Simulation summary

[r2SCAN] GdAg18Rh5F36 (space group P-1): density = 6.51 g/cm³, E_hull (compound itself excluded from the hull) = 14 meV/atom, atomisation energy per atom = 3.52 eV atom⁻¹
[r2SCAN] rhombohedral Sc₂AsSe (space group R3̄m, #166): calculated band gap = 0.00 eV
[r2SCAN] orthorhombic Zr₃O (space group Imma, #74): magnetic moment per atom = 0.00 μB/atom
[r2SCAN] Ca2Cd15Al2Si6O32 (space group P-1): ΔE_f = -2.16 eV atom⁻¹